Computed values

- Cs4KClI4 (Immm): HSE (remark: doubtful: the cell and its end members may not have kept one structure) Cs5ClI4–K5ClI4 mixing energy (Immm endmembers as reference) 6.206 meV atom⁻¹